First-principles data

Ga2Al5As2Sb5 (R3m); Hartree-Fock; elastic Debye temperature θ_D 350.9 K